Simulation summary

Task: estimate the r2SCAN result for an O atom (bonded to 4 In; to 3 In without the defect; 3.99 Å from the defect) at interstitial H (charge -1; as a hydroxyl; nearest metals Ga at 2.5 Å, In at 2.6 Å, In at 2.8 Å, In at 2.8 Å and In at 3.1 Å) in reduced-density amorphous InGaZnO₄ (ρ = 5.24 g cm⁻³) (remark: not checked against measurements; a learned potential made the glass; metals trap two of the electrons, and in HSE06 such forms are almost never as stable as charge +1; without the cell's charged background, about 0.2 eV higher per unit of positive charge; with the core hole its sign may differ).
Answer: initial-state O 1s core-level shift (CLS) from the mean O binding energy in the defect-free film -0.16 eV and initial-state O 1s core-level shift (CLS) from the same atom's binding energy in the pristine structure 0.20 eV

Q: What does transition-state theory on HSE06-D3(BJ)//r2SCAN+rVV10 give for tricarbonyl(trimethylenemethane)ruthenium adsorbed on a full inhibitor layer of butylphosphonic acid (bound by BuPO3H2 + H* → PC4H10O3* + H2; 5.1 per nm²) on Si(100)-2×1:H, with a single H on every dimer atom (supercell area 1.18 nm², p_gas = 10 Pa) (remark: not checked against measurements; with estimated vibrations)?
A: The log10(θ) at adsorption-desorption equilibrium for the intact molecule, 250 °C, reactions ignored is -9.3.

Task: estimate the r2SCAN result for 3C-SiC (F-43m) with Bi on 1.56% of the C sites (7.6×10²⁰ cm⁻³) (periodic array of neutral dopants, at the undoped r2SCAN lattice) (remark: not checked against measurements).
Answer: direction-averaged linear strain of the lattice at zero stress 0.618 %, dopant-induced linear strain normalized to dopant density 8.17 Å3 and computed change in Eg due only to the lattice strain from the dopants 0.012 eV

Task: estimate the r2SCAN with semicore states result for an O atom (bonded to 2 In, 1 Ga and 1 Zn at 2.00 to 2.18 Å) in amorphous InGaZnO_x (In/Ga/Zn molar ratio 2/1/2) (defect-free, melt-quenched sample 4) (remark: such values missed their lab check; a learned potential made the glass).
Answer: ¹⁷O quadrupolar coupling constant C_Q 2.79 MHz

Q: What does r2SCAN give for cobalt on Al sites in the CoAl(110) / Si-terminated 3C-SiC(111) coincidence interface (0.90 nm² per antisite atom, 8:11 surface unit cells, rotation angle 12.4°, misfit strains of 3.1% and -3.3% taken up by SiC) (remark: not checked against measurements; an idealized interface, with no sites tried inside the SiC; the host has moments that may be an artifact; the interface was relaxed in a higher electronic state; includes a transfer of charge that parted faces wouldn't have)?
A: The free-surface segregation energy from a substitutional site in bulk CoAl (negative if bound) (antisite atom on the SiC fracture surface) is 1.53 eV.

Q: What does HSE06 give for interstitial molecular O₂ in amorphous gallium zinc oxide (Ga:Zn = 1:5) (relative to O₂ in the gas phase, Fermi level at the CBM, averaged over positions next to voids) (remark: a learned potential made the glass; not checked against measurements, and a related check on crystals missed; without dispersion)?
A: The energy of formation for charge state 0 is 0.88 eV, the energy of formation for charge state -1 is -0.08 eV and the energy of formation for charge state -2 is -0.76 eV.

Task: estimate the PBE0-D3(BJ)//ωB97X-D3(BJ) result for dissociative electron attachment to gas-phase SiF(OH) yielding F⁻ and Si(OH) (remark: not checked against measurements).
Answer: reaction threshold energy from thermochemistry at 0 K 3.09 eV

Task: estimate the r2SCAN+rVV10 result for single Bi atom on freestanding 1H-WSe₂ monolayer with an Se divacancy formed by removing the top and bottom Se atoms of one column (at its adsorption site) (remark: this method missed its lab check).
Answer: perpendicular distance from the mid-plane of the sheet 2.33 Å